compound, theory, remark, CTE ∥ c at 300 K [×10⁻⁶ K⁻¹]
wurtzite magnesium telluride, r2SCAN, doubtful: two programs disagree under PBEsol, 3.612